r²SCAN+U+rVV10 run on TiNbV2O9Cl (P4/n) finished: bulk modulus = 44 GPa